First-principles data

1. AgH4MoNSe4 (space group I-4, No. 82): r2SCAN+D3(BJ) (remark: without LO-TO splitting) highest optical phonon frequency at Γ 3367 cm^-1
2. Bi2OS2 (space group P4/nmm, No. 129), ε_biax = +1.5% in the (110) plane: HSE06+D3 softest optical mode frequency at q = 0 (negative if unstable) -84.48 cm^-1
3. KLi2Sb (space group R-3m, No. 166): DFT-PBEsol volume per atom 27.2 Å3/atom
4. Ga5NP3As (space group R3m, No. 160): MACE-MPA-0 (machine-learned potential) softest optical mode frequency at q = 0 (negative if unstable) 48.27 cm^-1
5. NiCu4 (space group I4/m, No. 87): DFT-HSE06 D(E) averaged from about 0.2 eV below to about 0.2 eV above EF 0.286 states/eV per atom
6. hafnium disulphide (HfS2) (space group R-3m, No. 166), uniaxial ε_[0001] = +1%, ε⊥ = 0: SevenNet-l3i5+D3(BJ) (machine-learned potential) strain energy per atom 0.345 meV per atom, uniaxial stress (tension positive) 0.490 GPa
7. NbCoPb (space group F-43m, No. 216): PET-OMat-S (machine-learned potential) G_VRH 54.62 GPa, isotropic Young's modulus in the Voigt–Reuss–Hill (VRH) scheme 143.8 GPa, C11 238.7 GPa, C12 75.84 GPa, C44 41.59 GPa, Poisson's ratio (Hill) 0.316
8. Y2ZrRh3 (space group P-3m1): DFT-PBEsol volume per atom 18.7 Å3/atom